Computed values

Q: What does HSE give for the monoclinic Mo2Ni3O11Te(11-1) surface [C2/m] (O-terminated, with NiO, O and NiO2 beneath, from the bulk band edges)?
A: The CBM depth below vacuum is 3.72 eV.

Task: estimate the HSE result for the monoclinic Al7BN8(021) surface [Cm] (Al3BN4-terminated, with Al4N3 beneath, from the bulk band edges).
Answer: CBM depth below vacuum 2.28 eV

Q: What does r²SCAN give for the (100) surface of TaRhSn [F-43m] (ending in half a plane of Rh over TaSn, from the bulk band edges)?
A: The CBM depth below vacuum is 3.63 eV.

Task: estimate the HSE result for the (100) surface of Na4P4O8N4H4·2H2O [C2/c] (ending in half a plane of Na2H2 over O, from the bulk band edges).
Answer: CBM depth below vacuum -0.89 eV